GLLB-SC gives NaSe (P63/mmc) a calculated Eg^dir of 1.524 eV. MACE-MPA-0 (machine-learned potential) gives CuRuLaCa (Amm2) (remark: without LO-TO splitting) a highest optical phonon frequency at Γ of 179 cm-1. r2SCAN gives PdNiSn4 (P4/mmm) a cell length a of 4.477 Å, a lattice constant c of 6.418 Å, a calculated density of 8.262 g/cm3, a nearest-neighbor distance averaged over all atoms of 2.732 Å, a shortest Ni–neighbor distance in the first coordination shell of 2.721 Å and a longest center-to-vertex distance in the Ni coordination polyhedron of 2.721 Å. PET-OMAD-S (machine-learned potential) predicts that VYSe4 (I4_1/amd) (remark: without LO-TO splitting) has a highest optical phonon frequency at Γ of 385 cm-1.